formula  symmetry  case  method  mean distance from Hg to its 13 nearest neighbours [Å]  mean distance from Cd to its 13 nearest neighbours [Å]
CdHgRu4P2  C2/m  superlattice with a 2 + 2 repeat  DFT (r2SCAN)  3.021  3.008